{"formula": "ScAu2(100)", "sg": "#139", "case": "8.8 Å thin film", "xc": "DFT-r2SCAN", "remark": "doubtful: it includes the strain energy of another functional's geometry", "surface energy [J/m2]": 1.71}
{"formula": "cubic zirconium mononitride(001)", "case": "11.5 Å thin film", "xc": "rSCAN", "remark": "doubtful: it includes the strain energy of another functional's geometry", "surface energy [J/m2]": 1.59}
{"formula": "t-hafnium dioxide(100)", "case": "3.6 Å thin film", "xc": "SevenNet-0 (machine-learned potential)", "surface energy [J/m2]": 0.89}
{"formula": "pilsenite (Bi4Te3)", "case": "(11-20) surface plane, 11.1 Å thin film", "xc": "PBE+D3", "remark": "doubtful: it includes the strain energy of another functional's geometry", "surface energy [J/m2]": 0.63}
{"formula": "FePtNi(100)", "sg": "#44", "case": "5.4 Å thin film", "xc": "EAM (force field)", "surface energy [J/m2]": 2.60}
{"formula": "SnHfGe2(11-20)", "sg": "#160", "case": "17.4 Å thin film", "xc": "PET-OMat-S (machine-learned potential)", "remark": "doubtful: the cells may differ in a second way, such as a distortion that only some of them made, so their differences needn't come from the stated change", "surface energy [J/m2]": -0.95}
{"formula": "ordered NaTa0.5Nb0.5O3(11-20)", "sg": "#148", "case": "5.5 Å thin film", "xc": "DFT-PBE", "remark": "doubtful: it includes the strain energy of another functional's geometry", "surface energy [J/m2]": 0.72}
{"formula": "AgCu2Al3(110)", "sg": "#10", "case": "9.5 Å thin film", "xc": "DFT-PBEsol", "surface energy [J/m2]": 0.87}
{"formula": "stishovite (silicon dioxide)", "sg": "#136", "case": "(001) surface plane, 6.7 Å thin film", "xc": "DFT (LDA)", "surface energy [J/m2]": 3.29, "measured": "SiO2 (amorphous, fused silica): mean surface energy = 0.3 J/m² (approximate, solid-vapour)"}
{"formula": "nickel monoaluminide (NiAl)", "sg": "#166", "case": "(10-10) surface plane, 4.7 Å thin film", "xc": "DFT-PBEsol", "surface energy [J/m2]": 1.71}
{"formula": "gamma-TiCu(100)", "sg": "#129", "case": "7.8 Å thin film", "xc": "RPBE", "surface energy [J/m2]": 1.82}
{"formula": "wurtzite AgBr", "sg": "P63mc", "case": "(11-20) surface, 17.4 Å film", "xc": "DFT-r2SCAN", "remark": "doubtful: it includes the strain energy of another functional's geometry", "surface energy [J/m2]": 0.09}
{"formula": "Ag2ZnSnO4", "sg": "C2/m", "case": "(010) surface, 6.4 Å film", "xc": "DFT-PBE", "surface energy [J/m2]": 0.75}
{"formula": "ordered ZnS0.8Se0.2(100)", "sg": "#44", "case": "7.7 Å thin film", "xc": "DFT-r2SCAN", "surface energy [J/m2]": 0.51}
{"formula": "InSn", "sg": "P4/mmm", "case": "(110) surface, 9.4 Å film", "xc": "DFT-PBEsol", "remark": "doubtful: it includes the strain energy of another functional's geometry", "surface energy [J/m2]": 0.58}
{"formula": "CoWP(001)", "sg": "#62", "case": "10.0 Å thin film", "xc": "DFT-PBEsol", "surface energy [J/m2]": 2.80}